Calculated properties

## trigonal CrThAsO6 (space group P-31c), temperature: 300
Boltzmann equation in r²SCAN+U results
remark: without scattering by spins
mean lattice thermal conductivity at 300 K by the Boltzmann equation in r2SCAN+U: 10.03 W/(m K)
lattice thermal conductivity in r2SCAN+U at 300 K in the worst direction: 9.40 W/(m K)
ratio of the best direction's lattice thermal conductivity to the worst's at 300 K by the Boltzmann equation in r2SCAN+U: 1.10

## monoclinic AlCrO2(OH)2 (space group Pm), temperature: 300, grain: 20
Boltzmann equation in r²SCAN+U results
remark: without scattering by spins
mean lattice thermal conductivity at 300 K by the Boltzmann equation in r2SCAN+U: 32.41 W/(m K)
lattice thermal conductivity in its worst direction at 300 K by the Boltzmann equation in r2SCAN+U: 25.76 W/(m K)
ratio of the best direction's lattice thermal conductivity to the worst's at 300 K by the Boltzmann equation in r2SCAN+U: 1.64
mean lattice thermal conductivity in r2SCAN+U at 300 K in grains of 20 nm: 11.0 W/(m K)

## rhombohedral CsHf2V3O12 (space group R-3c), temperature: 300
Boltzmann equation in r²SCAN+U results
mean lattice thermal conductivity at 300 K by the Boltzmann equation in r2SCAN+U: 0.98 W/(m K)
lattice thermal conductivity in its worst direction at 300 K by the Boltzmann equation in r2SCAN+U: 0.96 W/(m K)
ratio of the best direction's lattice thermal conductivity to the worst's at 300 K by the Boltzmann equation in r2SCAN+U: 1.07
mean width of the phonons, as a share of their frequency, in r2SCAN+U at 300 K: 6.5 %
share of the lattice thermal conductivity that is tunnelling between modes in r2SCAN+U at 300 K: 53 %

## monoclinic Mn2V3F10 (space group C2/m), temperature: 300
Boltzmann equation in r²SCAN+U results
remark: without scattering by spins
mean lattice thermal conductivity at 300 K by the Boltzmann equation in r2SCAN+U: 5.65 W/(m K)
lattice thermal conductivity in r2SCAN+U at 300 K in the worst direction: 3.25 W/(m K)
ratio of the lattice thermal conductivity in r2SCAN+U at 300 K in the best direction to that in the worst: 2.7